Calculated properties

According to DFT-r2SCAN, Sc6CS5 (C2/m, No. 12) has a mean Bader basin volume (Sc) of 10.5 Å³, a mean Bader basin volume (C) of 18.9 Å³ and a mean Bader basin volume (S) of 24.4 Å³.
According to DFT-r2SCAN, Ca7Ge2NbN9 (P2_1/m, No. 11) has a theoretical least direct gap of 2.64 eV.
According to DFT-r2SCAN, Th2Pd2In (P4/mbm, No. 127) has a states at the Fermi level per eV per atom of its element (Th 6d) of 0.89, a states at the Fermi level per eV per atom of its element (Th 5f) of 0.26, a states at the Fermi level per eV per atom of its element (Pd 4d) of 0.12, a states at the Fermi level per eV per atom of its element (In 5s) of 0.031 and a states at the Fermi level per eV per atom of its element (In 5p) of 0.51.
At the DFT-r2SCAN level, CrRh2Ir (Amm2, No. 38) shows a net moment of 0.00 μB per atom.
At the DFT-r2SCAN level, CeAl4 (I4/mmm, No. 139) shows a reflectance (450 nm) of 63 %, a reflectance (550 nm) of 58 %, a reflectance (633 nm) of 56 % and a reflectance (650 nm) of 56 %.
According to DFT-r2SCAN, La3Ni3Ge (C2/m) has an interband ε2 (3 eV) of 13 and an interband ε2 (5 eV) of 6.6.
According to r²SCAN+U, RaPu(PO4)2 (C2/c, No. 15) has a magnetisation of 0.29 T.
At the DFT-r2SCAN level, Ca2GeSi (Amm2) shows a bulk modulus of 54 GPa.
At the r²SCAN+rVV10 level, PaTe3 (P2_1/m, No. 11) shows a volume of 32.5 Å³ per atom.
According to DFT-HSE06, lithium lanthanum tungstate (LiLaW2O8) (P-1, No. 2) has a theoretical band gap of 5.06 eV.
At the r²SCAN+rVV10 level, Na2RuBr6 (P2_1/c, No. 14) shows a nearest neighbours (Ru–Br) of 2.48 Å and a nearest neighbours (Na–Br) of 2.93 Å.
At the r²SCAN+rVV10 level, C2H2N8O3Pb (C2/c, No. 15) shows a mean Bader charge (Pb) of 1.54 e, a mean Bader charge (C) of 1.05 e, a mean Bader charge (O) of -0.85 e, a mean Bader charge (N) of -0.29 e and a mean Bader charge (H) of 0.63 e.
At the DFT-HSE06 level, calcium amide (Ca(NH2)2) (P2_1/c, No. 14) shows a theoretical least direct gap of 4.37 eV and a theoretical band gap with spin-orbit coupling of 4.19 eV.
According to r²SCAN+rVV10, barium trisulfide (BaS3) (P-42_1m, No. 113) has a nearest neighbours (S–S) of 2.08 Å and a nearest neighbours (Ba–S) of 3.21 Å.
At the r²SCAN+rVV10 level, Fr2MnPo2 (Ibam, No. 72) shows an electron mass (along c) of 0.21 m_e, an electron mass (along a) of 0.22 m_e and an electron mass (along b) of 0.22 m_e.
At the r²SCAN+rVV10 level, CsCeSiS4 (Pnma, No. 62) shows a net moment of 0.14 μB per atom.
At the r²SCAN+rVV10 level, SrAg2BiSb (P4/nmm) shows a reflectance (450 nm) of 46 %, a reflectance (550 nm) of 39 %, a reflectance (633 nm) of 38 % and a reflectance (650 nm) of 37 %.
According to DFT-r2SCAN, Ni3RhPt2 (P4/mmm, No. 123) has an absorption of a small sphere in water (400 to 700 nm) of 12 μm²/μm³ and an absorption of a small sphere in water (700 to 1350 nm) of 3.0 μm²/μm³.
According to DFT-r2SCAN, Ca2YMgSe4 (P2/m, No. 10) has an interband ε2 (3 eV) of 0.36 and an interband ε2 (5 eV) of 7.1.
At the r²SCAN+U level, BaCoPaO5 (C2/c, No. 15) shows a nearest neighbours (Co–O) of 1.87 Å, a nearest neighbours (Pa–O) of 2.13 Å and a nearest neighbours (Ba–O) of 2.60 Å.
At the DFT-r2SCAN level, La10NiSi5 (Fmm2, No. 42) shows a nearest neighbours (Ni–Si) of 2.41 Å, a nearest neighbours (Si–Si) of 2.47 Å, a nearest neighbours (La–Ni) of 2.80 Å and a nearest neighbours (La–Si) of 3.12 Å.
According to DFT-r2SCAN, Ba6Sc2Ti4O17 (P63/mmc) has a mean electron mass of 3.10 electron masses.
According to DFT-r2SCAN, ZrTi2Rh2In3 (Amm2, No. 38) has an absorption of a small sphere in water (400 to 700 nm) of 13 μm²/μm³ and an absorption of a small sphere in water (700 to 1350 nm) of 4.0 μm²/μm³.
According to r²SCAN+U, BaGa2UI8 (P2/m, No. 10) has a largest spin moment within a sphere of 2.12 μB.